r2SCAN+rVV10 run on vacuum-separated ZrO2 (-111) slab containing 6 cation layers and constructed from the monoclinic structure (space group P21/c), bare, doped with 1 Al for Zr and 1 interstitial H per 44 Å² cell, dopants in the outermost cation layer (remark: this method missed its lab check) finished: Al segregation energy with respect to the middle of the slab (negative values favor segregation) = -1.223 eV per Al